{"formula": "Sr3In4Ga2", "sg": "C2/m", "xc": "r²SCAN", "states at the Fermi level per eV per atom of its element (Sr 4d)": 0.33, "states at the Fermi level per eV per atom of its element (In 5s)": 0.019, "states at the Fermi level per eV per atom of its element (In 5p)": 0.32, "states at the Fermi level per eV per atom of its element (Ga 4s)": 0.032, "states at the Fermi level per eV per atom of its element (Ga 4p)": 0.22}
{"formula": "TbNi4Cd", "sg": "F-43m", "xc": "r²SCAN", "states at the Fermi level per eV per atom of its element (Tb 5d)": 0.16, "states at the Fermi level per eV per atom of its element (Ni 3d)": 0.59, "states at the Fermi level per eV per atom of its element (Cd 4d)": 0.004}
{"formula": "LaNiRhGe2", "sg": "I-4m2", "xc": "r²SCAN", "states at the Fermi level per eV per atom of its element (La 5d)": 0.66, "states at the Fermi level per eV per atom of its element (La 4f)": 0.075, "states at the Fermi level per eV per atom of its element (Ni 3d)": 0.48, "states at the Fermi level per eV per atom of its element (Rh 4d)": 0.54, "states at the Fermi level per eV per atom of its element (Ge 4s)": 0.037, "states at the Fermi level per eV per atom of its element (Ge 4p)": 0.30}
{"formula": "YRhIrGe2", "sg": "P4/nmm", "xc": "r²SCAN", "states at the Fermi level per eV per atom of its element (Y 4d)": 0.76, "states at the Fermi level per eV per atom of its element (Rh 4d)": 0.50, "states at the Fermi level per eV per atom of its element (Ir 5d)": 0.36, "states at the Fermi level per eV per atom of its element (Ge 4s)": 0.044, "states at the Fermi level per eV per atom of its element (Ge 4p)": 0.35}
{"formula": "Sc2TaRu3", "sg": "Cmmm", "xc": "r²SCAN", "states at the Fermi level per eV per atom of its element (Sc 3d)": 0.18, "states at the Fermi level per eV per atom of its element (Ta 5d)": 0.20, "states at the Fermi level per eV per atom of its element (Ru 4d)": 0.18}
{"formula": "Ni3Bi4", "sg": "C2/m", "xc": "r²SCAN", "states at the Fermi level per eV per atom of its element (Ni 3d)": 0.56, "states at the Fermi level per eV per atom of its element (Bi 6s)": 0.048, "states at the Fermi level per eV per atom of its element (Bi 6p)": 0.45}
{"formula": "SrHfZr2N4", "sg": "R3m", "xc": "r²SCAN", "states at the Fermi level per eV per atom of its element (Sr 4d)": 0.23, "states at the Fermi level per eV per atom of its element (Hf 5d)": 0.26, "states at the Fermi level per eV per atom of its element (Zr 4d)": 0.41, "states at the Fermi level per eV per atom of its element (N 2p)": 0.071}
{"formula": "V6Mo5Ni", "sg": "Immm", "xc": "r²SCAN", "states at the Fermi level per eV per atom of its element (V 3d)": 0.55, "states at the Fermi level per eV per atom of its element (Mo 4d)": 0.38, "states at the Fermi level per eV per atom of its element (Ni 3d)": 0.61}
{"formula": "Y5Sn3S", "sg": "P63/mcm", "xc": "r²SCAN", "states at the Fermi level per eV per atom of its element (Y 4d)": 0.74, "states at the Fermi level per eV per atom of its element (Sn 5s)": 0.005, "states at the Fermi level per eV per atom of its element (Sn 5p)": 0.057, "states at the Fermi level per eV per atom of its element (S 3p)": 0.042}
{"formula": "LaAu3In4", "sg": "P4/mmm", "xc": "r²SCAN", "states at the Fermi level per eV per atom of its element (La 5d)": 0.78, "states at the Fermi level per eV per atom of its element (La 4f)": 0.16, "states at the Fermi level per eV per atom of its element (Au 5d)": 0.076, "states at the Fermi level per eV per atom of its element (In 5s)": 0.051, "states at the Fermi level per eV per atom of its element (In 5p)": 0.38}
{"formula": "Sr2InSn3", "sg": "Cm", "xc": "r²SCAN", "states at the Fermi level per eV per atom of its element (Sr 4d)": 0.43, "states at the Fermi level per eV per atom of its element (In 5s)": 0.092, "states at the Fermi level per eV per atom of its element (In 5p)": 0.33, "states at the Fermi level per eV per atom of its element (Sn 5s)": 0.068, "states at the Fermi level per eV per atom of its element (Sn 5p)": 0.33}
{"formula": "TiV4Mo3", "sg": "P4/mmm", "xc": "r²SCAN", "states at the Fermi level per eV per atom of its element (Ti 3d)": 1.06, "states at the Fermi level per eV per atom of its element (V 3d)": 0.97, "states at the Fermi level per eV per atom of its element (Mo 4d)": 0.49}
{"formula": "Sr2InSn4", "sg": "P21/m", "xc": "r²SCAN", "states at the Fermi level per eV per atom of its element (Sr 4d)": 0.29, "states at the Fermi level per eV per atom of its element (In 5s)": 0.10, "states at the Fermi level per eV per atom of its element (In 5p)": 0.33, "states at the Fermi level per eV per atom of its element (Sn 5s)": 0.061, "states at the Fermi level per eV per atom of its element (Sn 5p)": 0.33}
{"formula": "CaNi2Sn2", "sg": "I4/mmm", "xc": "r²SCAN", "states at the Fermi level per eV per atom of its element (Ca 3d)": 0.38, "states at the Fermi level per eV per atom of its element (Ni 3d)": 0.70, "states at the Fermi level per eV per atom of its element (Sn 5s)": 0.050, "states at the Fermi level per eV per atom of its element (Sn 5p)": 0.44}
{"formula": "SrPdZn2In", "sg": "Imm2", "xc": "r²SCAN", "states at the Fermi level per eV per atom of its element (Sr 4d)": 0.73, "states at the Fermi level per eV per atom of its element (Pd 4d)": 0.20, "states at the Fermi level per eV per atom of its element (Zn 3d)": 0.009, "states at the Fermi level per eV per atom of its element (In 5s)": 0.057, "states at the Fermi level per eV per atom of its element (In 5p)": 0.77}
{"formula": "Y3Cu7Zn2", "sg": "R-3m", "xc": "r²SCAN", "states at the Fermi level per eV per atom of its element (Y 4d)": 1.06, "states at the Fermi level per eV per atom of its element (Cu 3d)": 0.12, "states at the Fermi level per eV per atom of its element (Zn 3d)": 0.013}
{"formula": "Ti4MnRu5", "sg": "P4/mmm", "xc": "r²SCAN", "states at the Fermi level per eV per atom of its element (Ti 3d)": 0.26, "states at the Fermi level per eV per atom of its element (Mn 3d)": 0.35, "states at the Fermi level per eV per atom of its element (Ru 4d)": 0.24}
{"formula": "TaRu", "sg": "Cmmm", "xc": "r²SCAN", "states at the Fermi level per eV per atom of its element (Ta 5d)": 0.85, "states at the Fermi level per eV per atom of its element (Ru 4d)": 0.60}
{"formula": "NiHg", "sg": "Pm-3m", "xc": "r²SCAN", "states at the Fermi level per eV per atom of its element (Ni 3d)": 0.77, "states at the Fermi level per eV per atom of its element (Hg 5d)": 0.025}
{"formula": "Li5Au2Tl", "sg": "I4/mmm", "xc": "r²SCAN", "states at the Fermi level per eV per atom of its element (Au 5d)": 0.056, "states at the Fermi level per eV per atom of its element (Tl 6s)": 0.057, "states at the Fermi level per eV per atom of its element (Tl 6p)": 1.29}
{"formula": "La2Cu2AsO2S", "sg": "P4mm", "xc": "r²SCAN", "states at the Fermi level per eV per atom of its element (S 3p)": 0.15}
{"formula": "Zr4NiRu", "sg": "I422", "xc": "r²SCAN", "states at the Fermi level per eV per atom of its element (Zr 4d)": 1.37, "states at the Fermi level per eV per atom of its element (Ni 3d)": 0.63, "states at the Fermi level per eV per atom of its element (Ru 4d)": 0.70}
{"formula": "Pt4Cu7", "sg": "P-1", "xc": "r²SCAN", "states at the Fermi level per eV per atom of its element (Pt 5d)": 0.66, "states at the Fermi level per eV per atom of its element (Cu 3d)": 0.15}
{"formula": "Mg2PdAg", "sg": "Fm-3m", "xc": "r²SCAN", "states at the Fermi level per eV per atom of its element (Pd 4d)": 0.15, "states at the Fermi level per eV per atom of its element (Ag 4d)": 0.032}